Calculations on a nearest-neighbor Sn_In–V_In pair in bixbyite In2O3 (6-fold O-coordinated In site (mean distance 2.18 Å) and 6-fold O-coordinated In site (mean distance 2.19 Å), total magnetic moment 2 μB for q = +2 and 1 μB for q = +1) with DFT (r2SCAN) (remark: one charge would lose its carrier to a band; from an extrapolated curve; such values missed their lab check) yield a structural relaxation energy of the q = +2 state from the atomic positions of the q = +1 state of 0.43 eV and a Huang–Rhys factor S for relaxation in charge state +2 from the geometry of charge state +1 of 12.

Calculations on a nearest-neighbor C_O–Sn_Hf pair in monoclinic HfO2 (O site with Hf coordination number 4 and average bond distance 2.20 Å, supercell moment 2 μB for charge 0, 1 μB for charge -1, metastable atomic arrangement for charge 0) with DD-r2SCAN (remark: one charge is never the lowest (negative U); such values missed their lab check) yield a structural relaxation energy of the q = 0 state from the atomic positions of the q = -1 state of 1.02 eV, a Huang–Rhys factor S for relaxation in charge state 0 from the geometry of charge state -1 of 28, an effective phonon energy at charge 0, 0/-1 configuration coordinate of 30 meV, a structural relaxation energy of the q = -1 state from the atomic positions of the q = 0 state of 1.05 eV, a Huang–Rhys factor S for relaxation in charge state -1 from the geometry of charge state 0 of 28 and an effective phonon energy at charge -1, 0/-1 configuration coordinate of 31 meV.

Calculations on a nearest-neighbor In_Si–Te_Si pair in diamond cubic Si (total magnetization (μB): 0 for q = +1, 1 for q = 0) with hybrid DFT (HSE06) (remark: depends on the cell's size; such values missed their lab check) yield a structural relaxation energy of the q = +1 state from the atomic positions of the q = 0 state of 0.04 eV, a Huang–Rhys factor S for relaxation in charge state +1 from the geometry of charge state 0 of 2.5, an effective phonon energy at charge +1, +1/0 configuration coordinate of 14 meV, a structural relaxation energy of the q = 0 state from the atomic positions of the q = +1 state of 0.03 eV, a Huang–Rhys factor S for relaxation in charge state 0 from the geometry of charge state +1 of 2.1 and an effective phonon energy at charge 0, +1/0 configuration coordinate of 12 meV.

With DFT (r2SCAN), we obtain for the Mg_Al defect in wurtzite AlN [P6_3mc, hexagonal] (total magnetization (μB): 1 for q = 0, 0 for q = -1) (remark: from an extrapolated curve; such values missed their lab check) a structural relaxation energy of the q = 0 state from the atomic positions of the q = -1 state of 0.37 eV and a Huang–Rhys factor S for relaxation in charge state 0 from the geometry of charge state -1 of 5.6.

With DFT (r2SCAN), we obtain for Co on Ga's site in β-Ga2O3 [C2/m] (on the Ga site with 6 O neighbours at a mean 2.00 Å, net spin 1 μB at charge +1 and 0 μB at charge 0) (remark: the spin is unsure; a lower electronic state was found; such values missed their lab check) a structural relaxation energy of the q = +1 state from the atomic positions of the q = 0 state of 0.61 eV, a Huang–Rhys factor S for relaxation in charge state +1 from the geometry of charge state 0 of 10, an effective phonon energy at charge +1, +1/0 configuration coordinate of 50 meV, a structural relaxation energy of the q = 0 state from the atomic positions of the q = +1 state of 0.64 eV, a Huang–Rhys factor S for relaxation in charge state 0 from the geometry of charge state +1 of 10 and an effective phonon energy at charge 0, +1/0 configuration coordinate of 51 meV.

With DFT (r2SCAN), we obtain for the V_Al defect in theta-Al2O3 (Al site in a shell of 4 O, mean radius 1.77 Å, charge states 0 and -1 with net moments of 3 μB and 2 μB respectively) (remark: the spin is unsure; from an extrapolated curve; such values missed their lab check) a structural relaxation energy of the q = 0 state from the atomic positions of the q = -1 state of 0.87 eV and a Huang–Rhys factor S for relaxation in charge state 0 from the geometry of charge state -1 of 14.

With DFT (r2SCAN), we obtain for a nearest-neighbor Mg_Ga–V_Ga pair in wurtzite GaN [P6_3mc, hexagonal] (total magnetization (μB): 2 for q = +2, 1 for q = +1) (remark: the same atoms are lower as another defect; one charge would lose its carrier to a band; from an extrapolated curve; such values missed their lab check) a structural relaxation energy of the q = +2 state from the atomic positions of the q = +1 state of 0.48 eV and a Huang–Rhys factor S for relaxation in charge state +2 from the geometry of charge state +1 of 12.